Simulation summary

Crystal  Symmetry  Functional  Remark  Heat of formation [eV per atom]  experiment
wurtzite BN  -  revTPSS  doubtful: it includes the strain energy of another functional's geometry  -1.18  formation enthalpy -262 kJ/mol (w-BN (wurtzitic), 298 K, derived from measured w-BN to h-BN transformation enthalpy, differential scanning calorimetry)
SrMn2P2  P-3m1  DFT-LDA  doubtful: it includes the strain energy of another functional's geometry  -0.64  -